DFT results

Formula	Space group	Theory	Shear elastic modulus [GPa]	Elastic modulus [GPa]
Nb₂Si	I4/mcm, #140	DFT-r2SCAN	107	273